Computed values

| Compound | Space group | Case | Functional | Remark | Result |
|---|---|---|---|---|---|
| IrAg$_{2}$CuAl$_{4}$ | P3m1 | -1.6% uniaxial strain parallel to [11$\bar{2}$0] | r2SCAN | - | DOS near E$_{F}$ (about ±0.2 eV) 0.219 states/eV per atom; strain-induced change in total energy 1.682 meV per atom; uniaxial stress (+ tensile, − compressive) -2.092 GPa |
| CaIrSn | P4/nmm | (001)-plane biaxial strain: +3%, cell clamped out of plane | PBEsol | - | DOS near E$_{F}$ (about ±0.2 eV) 0.551 states/eV per atom; strain-induced change in total energy 22.66 meV per atom; mean in-plane stress σ$_{∥}$ (positive = tensile) 4.934 GPa |
| InZn | I4$_{1}$/amd | - | vdW-DF-cx | - | DOS near E$_{F}$ (about ±0.2 eV) 0.339 states/eV per atom; mean magnitude of the group velocity on the Fermi surface 15.78 10⁵ m/s |
| fluorite-type PtSn$_{2}$ | - | (111)-plane biaxial strain: +2%, cell clamped out of plane | PBEsol | - | DOS near E$_{F}$ (about ±0.2 eV) 0.369 states/eV per atom; mean magnitude of the group velocity on the Fermi surface 8.688 10⁵ m/s; strain-induced change in total energy 12.62 meV per atom; mean in-plane stress σ$_{∥}$ (positive = tensile) 4.332 GPa |
| NiHfN$_{2}$ | I4$_{1}$/amd | - | PBEsol | not the ground state; doubtful | DOS near E$_{F}$ (about ±0.2 eV) 0.426 states/eV per atom; Hill shear modulus 88.27 GPa; VRH Young's modulus 238.3 GPa; second-order elastic constant C$_{11}$ 456.7 GPa; second-order elastic constant C$_{12}$ 150.2 GPa; second-order elastic constant C$_{13}$ 184.8 GPa |
| FeRh$_{3}$Al$_{2}$ | P4/mmm | +1.5% uniaxial strain parallel to [100] | PBEsol | - | DOS near E$_{F}$ (about ±0.2 eV) 0.534 states/eV per atom; spin polarisation near the Fermi level -63.71 %; max. atomic spin moment m$_{s}$ 3.176 μB; strain-induced change in total energy 1.724 meV per atom; uniaxial stress (+ tensile, − compressive) 2.532 GPa |
| TaVSi$_{2}$P$_{2}$ | P4mm | using the TaVSi$_{2}$As$_{2}$ cell parameters | vdW-DF3-opt1 | - | DOS near E$_{F}$ (about ±0.2 eV) 0.310 states/eV per atom |
| MgZnAl | Imma | - | PBEsol | - | DOS near E$_{F}$ (about ±0.2 eV) 0.377 states/eV per atom; orientationally averaged unscreened plasma frequency 7.751 eV; direction-averaged ρλ 8.978 10⁻¹⁶ Ω m² |